DFT-r2SCAN gives Be2Al2O5 [Cm] an enthalpy of formation of -3.0 eV per atom.
DFT-HSE06 gives Li2ZnGa2O5 [Cmc2_1] an enthalpy of formation of -2.0 eV per atom.
DFT-r2SCAN gives Rb10Ca2O7 [C2] an enthalpy of formation of -1.4 eV per atom.
DFT-HSE06 predicts that AlSbO4 [Cmm2] has an enthalpy of formation of -2.1 eV per atom.
r2SCAN+rVV10 predicts that Al2VS4 [R-3m] has an enthalpy of formation of -1.3 eV per atom.
DFT-r2SCAN predicts that HgSiSe3 [C222_1] has an enthalpy of formation of -0.4 eV per atom.
DFT-r2SCAN predicts that Gd2O3 [P-1] has an enthalpy of formation of -3.7 eV per atom. Measurements on Gd2O3 (Ia-3) find a formation enthalpy of -1817.1 kJ/mol, or -3.7666 eV/atom (298 K).
DFT-r2SCAN predicts that La2Zn3Al5 [P4mm] (no spin) has an enthalpy of formation of -0.5 eV per atom.
DFT-r2SCAN predicts that NbSbO4 [C2/c] has an enthalpy of formation of -2.2 eV per atom.
DFT-HSE06 predicts that KSnSb [R3m] has an enthalpy of formation of -0.4 eV per atom.
DFT-r2SCAN predicts that pyrite-type ZnSe2 has an enthalpy of formation of -0.4 eV per atom.
DFT-r2SCAN predicts that Be4B [I4/m] has an enthalpy of formation of 0.3 eV per atom. As measured, Be4B (P4/nmm) has a formation enthalpy of -18.8 kcal/mol (298 K).
DFT-r2SCAN gives NiInCr4S8 [F-43m] an enthalpy of formation of -1.0 eV per atom.
DFT-r2SCAN gives Sn2Ta2O7 [P1] (no spin) an enthalpy of formation of -2.4 eV per atom.
DFT-r2SCAN predicts that Fe2Ni3Cu [Cmmm] has an enthalpy of formation of 0.0 eV per atom.
DFT-r2SCAN predicts that MgCu2Sn [P6_3/mmc] has an enthalpy of formation of -0.1 eV per atom.
DFT-r2SCAN gives BaIr2BeB [I4mm] an enthalpy of formation of -0.6 eV per atom.
DFT-r2SCAN predicts that Si4As2O11 [P1] has an enthalpy of formation of -2.5 eV per atom.
r2SCANh predicts that Ca3HgTi4O12 [P4_2mc] has an enthalpy of formation of -3.1 eV per atom.
r2SCAN0 predicts that AlGeO3 [C2/m] has an enthalpy of formation of -2.5 eV per atom.
DFT-r2SCAN gives Sc7ZrO4 [R3m] an enthalpy of formation of -2.0 eV per atom.
DFT-r2SCAN gives ScNiZnAl [F-43m] an enthalpy of formation of -0.5 eV per atom.
DFT-HSE06 gives Cs2InAlO4 [I-4] an enthalpy of formation of -2.0 eV per atom.
DFT-r2SCAN predicts that CsNi2P2 [C2/m] has an enthalpy of formation of -0.6 eV per atom.